Calculated properties

At the DFT-LDA level, the (100) surface of AlSnS2 in I4/mcm (7.8 Å film) shows a D(E) averaged from about 0.2 eV below to about 0.2 eV above EF of 0.330 states/eV per atom.

According to DFT (PBEsol), the (110) surface of InSn in I41/amd (6.9 Å film) has a D(E) averaged from about 0.2 eV below to about 0.2 eV above EF of 0.409 states/eV per atom.

According to rVV10, the (100) face of TiV5 in Cmmm (8.6 Å thick film) has a D(E) averaged from about 0.2 eV below to about 0.2 eV above EF of 1.658 states/eV per atom.

According to HSE03, PdNi2B in Cmcm has a D(E) averaged from about 0.2 eV below to about 0.2 eV above EF of 0.415 states/eV per atom.